{"compound": "beta-gallia", "system": "Nb_Ga defect, charge +1, spin 1/2, on the Ga site with 6 O at a mean 2.00 Å, about Cs symmetry", "method": "HSE", "net spin magnetization summed over all Ga sites [electrons]": 0.04, "net spin magnetization summed over all Nb sites [electrons]": 0.79, "net spin magnetization summed over all O sites [electrons]": 0.17}